DFT results

The band of the symmetric Si-Cl stretch of Cl bonded to Si (mixed with the Si-Si stretch of Si bonded to three Cl and Si; one mode per cell) at the reacting site after the step SiHCl3(g) → SiCl3* + H* (at two bonded surface atoms (bare Si and bare Si)) on Si(110) surface with all other sites capped by H (1.3 nm² surface cell) was studied in rev-vdW-DF2 (remark: the product may have lower forms), where its harmonic frequency equals 507 cm-1. Carbon at the silicon position (C_{Si}) in beta-silicon nitride (charge 0, Cs symmetry, local vibrational mode: the highest of 3, in a phonon gap) was studied in PBEsol at r2SCAN's lattice (remark: its lab check passed, but had no case like this), where its harmonic vibrational frequency equals 808 cm-1. Within RPBE at r2SCAN's lattice, B on Si's site next to interstitial Na in α-quartz SiO2 (P3221) (charge +1, C1 symmetry, local vibrational mode: the highest of 4) (remark: its lab check passed, but had no case like this) is found to have a harmonic vibrational frequency of 1358 cm-1. The carbon–hafnium complex (C_{O}–Hf_{Al}) in corundum (aluminum oxide) (charge -1, C1 symmetry, local vibrational mode: the 2nd highest of 2) was studied in r²SCAN (remark: its lab check passed, but had no case like this), where its harmonic vibrational frequency equals 933 cm-1 and its vibrational frequency in the harmonic approximation with the defect's C labelled as ¹³C rather than ¹²C equals 910 cm-1. Interstitial B in monoclinic HfO2 (P21/c) (charge +3, C1 symmetry, local vibrational mode: the 3rd highest of 3, mostly of atoms other than the defect's B) was studied in PBEsol at r2SCAN's lattice (remark: its lab check passed, but had no case like this; the structure may be metastable in r2SCAN; may lie within the host's longitudinal optical band), where its harmonic vibrational frequency equals 842 cm-1.